Simulation summary

compound, space group, functional, result
V12FeSn3, Pmmm, r2SCAN, magnetisation μ0M 0.072 T; spin polarization at the Fermi level -18 %
La3Sc2Sn3, P6_3/mcm, r2SCAN, electronic density of states at the Fermi level N(EF) 0.57 per eV per atom
RbSi2BO6, P2_12_12_1, r2SCAN, nearest-neighbour B–O distance 1.47 Å; nearest-neighbour Si–O distance 1.59 Å; nearest-neighbour Rb–O distance 2.80 Å
K3Bi2TiTe6, C2/m, r2SCAN+rVV10, magnetization M 0.08 μ_B/atom
K4PdAs2S8, P-1, r2SCAN+rVV10, valence-band separation Ev1 − Ev2 0.04 eV
half-Heusler URhSb, -, r2SCAN, 6d orbital population per U atom (occupied states) 2.8; centroid of the occupied U 6d PDOS (EF = 0) -2.70 eV; 5f orbital population per U atom (occupied states) 2.8; centroid of the occupied U 5f PDOS (EF = 0) -1.08 eV; 4d orbital population per Rh atom (occupied states) 8.3; centroid of the occupied Rh 4d PDOS (EF = 0) -2.78 eV
Au5Zn, Cmmm, r2SCAN, elastic constant C44 20.2 GPa; elastic constant C55 28.7 GPa; elastic constant C66 31.4 GPa
C12H11CuIN3S2, P-1, HSE06, calculated lowest direct bandgap 2.78 eV; calculated band-gap energy (incl. SOC) 2.71 eV; calculated Eg^dir (with SOC) 2.73 eV